First-principles data

Compound & Space group & Theory & Result \\
\hline
Tl2Mg11Cd4Te16 & Cm & r²SCAN & formation energy -0.84 eV per atom \\
GaNb$_2$O$_5$ & P2$_1$/m, No. 11 & r²SCAN & volume 15.9 Å³ per atom \\